1. hexagonal Sc₂BiSb in P6₃/mmc: r2SCAN+rVV10 E_form -1.00 eV/atom
2. tetragonal K₅PPo in P4/mmm: r2SCAN+rVV10 E_form -0.67 eV/atom
3. monoclinic SrHfTe₃ in C2/m: r2SCAN+rVV10 E_form -1.31 eV/atom
4. rhombohedral Pt₂CuSi₄ in R3̄m: r2SCAN E_form -0.33 eV/atom